Calculated properties

Crystal & Case & Theory & Remark & Result \\
\hline
atomic H adsorbed on β-Si3N4(0001) with 6.0 Si-H and 6.0 NH per nm² & coverage of 0.67 nm⁻² & r2SCAN+rVV10 & - & shortest nonbonded H···H distance between adsorbate and surface 2.10 Å \\
gaseous CH3CH2CHCH2CH3 & - & ωB97M-V//ωB97X-D3(BJ) & not checked against measurements; the ion is at best metastable & adiabatic electron affinity Eea -0.07 eV \\
dissociation of adsorbed Al(N(CH3)2)3 into adsorbed Al(N(CH3)2)2 and N(CH3)2 on Al/Ni-terminated NiAl(110) & - & rev-vdW-DF2 & this method missed its lab check & activation energy (Ea) relative to the adsorbed reactant state 0.69 eV; ETS relative to the gas-phase reactant -1.88 eV \\
Mo(NtBu)2(NMe2)2 adsorbed on TiN(111), with a full layer of O in the places of the next N, and H on one O in three & molecular adsorbate, areal density 0.62 nm⁻² & r2SCAN+rVV10 & an idealized termination; at best metastable, as a reacted form is lower in r2SCAN+rVV10 & E_def,surf 0.01 eV; adsorbate preparation energy 0.04 eV; interaction energy between the distorted adsorbate and distorted surface -1.05 eV; non-local dispersion part of the adsorption energy -0.75 eV \\